{"compound": "GeSb₂Se₅", "space_group": "No. 12", "method": "r2SCAN+rVV10", "density [g cm⁻³]": 5.17, "decomposition energy (negative if stable) [meV/atom]": 20, "E_coh per atom [eV atom⁻¹]": 3.17}
{"compound": "NbRuLi₂O₆", "space_group": "No. 7", "method": "r2SCAN meta-GGA", "heat of formation [eV atom⁻¹]": -2.1}
{"compound": "Cr₂V₂C₃", "space_group": "No. 166", "system": "double counting: fixed, bands: r2scan, kelvin: 600", "method": "r2SCAN+DMFT at 600 K with a fixed double counting", "relative DMFT spectral weight of the magnetic ions at the poorer gap edge (taken as 0 for no gap or a gap set by a wide band) [%]": 0.00}
{"compound": "PtMg (110)", "space_group": "No. 198", "method": "r2SCAN meta-GGA", "work function [eV]": 3.5}
{"compound": "CaSrGe", "space_group": "No. 62", "system": "temperature: 300", "method": "Boltzmann equation in r2SCAN", "orientation-averaged phonon thermal conductivity at room temperature from r²SCAN Boltzmann transport calculations [W/m·K]": 1.81, "smallest principal value of the lattice thermal conductivity tensor at room temperature from the Boltzmann transport equation with r²SCAN [W/m·K]": 1.67, "lattice thermal conductivity anisotropy ratio κ_max/κ_min at room temperature (BTE, r2SCAN)": 1.13, "mean fractional phonon linewidth at room temperature from r²SCAN Boltzmann transport calculations [%]": 1.55, "wave-like tunneling fraction of the lattice thermal conductivity at room temperature from the Boltzmann transport equation with r2SCAN [%]": 7.65}
{"compound": "Fe₆Ca₂O₁₁ (0001)", "space_group": "No. 166", "method": "r2SCAN meta-GGA", "ionization potential (IP) [eV]": 3.0}
{"compound": "CrFeMnLaN₄", "space_group": "No. 144", "system": "treated as non-magnetic", "method": "r2SCAN meta-GGA", "V/N [A^3/atom]": 12}
{"compound": "Al₂Mn₄B₄PoO₁₂", "space_group": "No. 121", "method": "r2SCAN+U", "maximum atomic magnetic moment μ_max [Bohr magnetons]": 4.10, "magnetisation μ0M [T]": 0.00, "energy gain of the FM state over the most stable alternative spin configuration [meV per magnetic atom]": -13}
{"compound": "HfLa₂O₅", "space_group": "No. 36", "method": "the RPA on the volume (on r2SCAN's orbitals)", "V0 (RPA) [A^3/atom]": 14.15}
{"compound": "YSm₂LiTe₅", "space_group": "No. 12", "method": "r2SCAN meta-GGA", "heat of formation [eV atom⁻¹]": -1.6}
{"compound": "Y3HfPt4PbBi3", "space_group": "I222", "method": "r2SCAN meta-GGA", "density [g cm⁻³]": 11.67, "decomposition energy (negative if stable) [meV/atom]": 14, "E_coh per atom [eV atom⁻¹]": 5.33, "electronic DOS g(EF) [per eV per atom]": 0.00}
{"compound": "AlGa₂B₃", "space_group": "No. 2", "method": "r2SCAN meta-GGA", "heat of formation [eV atom⁻¹]": 0.1}